Task: estimate the LDA result for 1T-NbSe2 (remark: without LO-TO splitting).
Answer: highest-frequency Γ mode without LO–TO splitting 312 cm^-1

Task: estimate the GGA-PBEsol result for NbVMn2O6 [R3, No. 146] (remark: not the ground state).
Answer: E_f -2.04 eV atom⁻¹

Q: What does GGA-PBEsol give for VTaS5 [P2/m, No. 10]?
A: The E_f is -0.57 eV atom⁻¹.

Task: estimate the PBE+D3(BJ) result for fluorite-type BaCl2 (+0.5% axial strain in the [001] direction).
Answer: me* 0.34 mₑ

Q: What does GGA-PBE give for a sheet of WMoO4?
A: The electron affinity is 5.42 eV.

Task: estimate the r²SCAN result for Ba2SrSi6N2O12 [P3] (at 3 GPa).
Answer: mh* (harmonic average over directions) 2.038 mₑ

Q: What does GGA-PBEsol give for Ni2PdCo [I-4m2, No. 119]?
A: The mean density of states in a window of roughly ±0.2 eV centred on EF is 1.232 states/eV per atom, the average band velocity magnitude at EF is 2.690 10⁵ m/s, the degree of spin polarisation around EF is -74.20 %, the largest atomic spin magnetic moment is 1.801 μB, the free-carrier plasma energy averaged over all directions is 6.101 eV and the ħω_p,ab is 6.259 eV.

Task: estimate the GGA-PBEsol result for MgSe2O5 [C2/c, No. 15].
Answer: cell length a 7.933 Å, lattice constant b 10.66 Å, length of lattice vector c 5.574 Å, crystal density 4.114 g cm⁻³, mean NN distance 1.757 Å and conventional-cell β 116.0 °